Simulation summary

DFT-LDA predicts that Pu2ZnGa3 intermetallic [R-3m] (remark: doubtful: it includes the strain energy of another functional's geometry) has a mixing energy relative to PuZn2 and PuGa2 in the Fd-3m structure of -30.50 meV/atom.